First-principles data

crystal & system & theory & remark & mean formation energy per adsorbate (0.9 per nm², against CH4(g) and H2(g)) [eV] & mean formation energy per adsorbate (1.8 per nm², against CH4(g) and H2(g)) [eV] & mean formation energy per adsorbate (2.7 per nm², against CH4(g) and H2(g)) [eV] \\
\hline
an adlayer of EtCp on Ir(211) & 1.09 nm² cell & optB88-vdW//rev-vdW-DF2 & not checked against measurements & 4.16 & 4.29 & 4.54 \\